compound  symmetry  theory  net magnetization [μB/atom]
Y2Ir3In  R-3m, rhombohedral  r²SCAN  0.00
GdCuZn2Cr8S16  R3m, rhombohedral  r²SCAN  0.00